First-principles data

Crystal; Space group; Theory; Elastic Debye temperature [K]
indium gallium arsenide InGa4As5; I-4; DFT-PBEsol; 309.6
B4P2BiSb; P-4m2; DFT-HSE06; 574.9
intermetallic BaSrMg; F-43m; DFT-PBEsol; 103.0
VTi3Si2Ge2; Pm; DFT-PBEsol; 509.4
Cu2ZnBr4; I-42m; vdW-DF-cx; 151.5
Hf2N2Se; P63/mmc; DFT-PBEsol; 368.5
barium gold hydride BaAuH3; R3m; SG4; 187.5
cesium iridium telluride CsIrTe2; P63/mmc; SOGGA11; 174.8
Mg2HgZnTe4; R3m; DFT-PBEsol; 169.8
In3PSb2; P3m1; DFT (LDA); 220.7
wolframite-type magnesium molybdate; -; DFT-PBEsol; 433.5
SrMg2PAs; P3m1; DFT-PBEsol; 392.6
KAsS2; P-3m1; BEEF-vdW; 338.4
Ga3BP3Sb; Amm2; PET-OMat-S (machine-learned potential); 396.2
Ba2SbH; P4/nmm; DFT-PBEsol; 210.8
Sr3SSe2; P-3m1; DFT-PBEsol; 286.4
BaMg2As2O8; R-3; DFT-PBEsol; 433.3
BaAlGaSiSe6; P1; PET-OMat-S (machine-learned potential); 188.7
ZrTaO4F; P2221; DFT-PBEsol; 466.9
magnesium mercury zinc telluride Mg2HgZn2Te5; R3m; DFT-PBEsol; 177.6
intermetallic MgTiAu4; Cmmm; DFT-HSE06; 250.1
Sr2PbSnO; P4/mmm; MACE-MPA-0 (machine-learned potential); 238.0
PbGe5; Imm2; DFT-HSE06; 292.9
barium platinum tin silicide BaPtSn2Si; I4mm; SevenNet-0 (machine-learned potential); 168.0